Computed values

formula, case, theory, remark, result
F outdiffusion at θ-CuAl₂(001) (Al termination), "1.4 × 10¹⁴ F atoms/cm², migration from the most favorable site 2.15–5 Å deep to the most favorable one no deeper than 2.15 Å", RPBE on rescaled rev-vdW-DF2 geometries, not checked against measurements, overall activation barrier Ea (not ZPE-corrected) 0.63 eV
a-HfO₂ (6.7 OH/nm²), "band of the Hf-Cl stretch of Cl bonded to Hf (mixed with the antisymmetric Hf-O stretch of OH bonded to two Hf; Hf-O stretch of OH bonded to two Hf; 2 modes per cell) at the reacting site before the step O-H* + O-HfCl3* → (O)2HfCl2* + HCl (earlier: HfCl4 binds at O-H and loses Cl as HCl), slab model with a cell area of 1.2 nm²", r²SCAN+rVV10, "such values missed their lab check in r2SCAN+rVV10; one small patch, and a learned potential made the glass; less sure, as it couples to atoms that were held", intensity-weighted average harmonic wavenumber 371 1/cm; harmonic vibrational frequency upon H-to-D isotopic substitution 355 1/cm
amorphous indium-zinc oxide (2:1 In:Zn), "H atom (of a hydroxyl; nearest O at 0.969 and 2.39 Å; its O has Zn at 2.00 Å (which has 4 O), In at 2.32 Å (6 O), In at 2.46 Å (6 O); H at 2.18 Å) at an O vacancy holding two H (charge +2; as one H on metal and a hydroxyl; the missing O was bonded to 1 In and 2 Zn; nearest metals Zn at 1.7 Å, In at 2.1 Å, Zn at 2.5 Å, In at 3.4 Å and In at 3.5 Å)", HSE06 on r²SCAN geometries, "such values missed their lab check, which had only other elements; a learned potential made the glass", quadrupolar coupling C_Q(²H) 0.295 MHz; quadrupolar asymmetry parameter ηQ 0.03
cubic GaAs, "Se-vacancy pair (SeAs–VAs), net magnetization 1 μB (q = +1), 0 μB (q = 0)", HSE06 hybrid DFT, one charge is never the lowest (negative U), charge-state transition level (0/+) referenced to the VBM 0.36 eV; donor ionization energy (0/+) 0.99 eV